Calculated properties

Task: estimate the PBEsol result for hexagonal sodium thallium oxide NaTlO (space group #186) (under biaxial strain of +0.5% in the (0001) plane).
Answer: mean electron effective mass 0.26 electron masses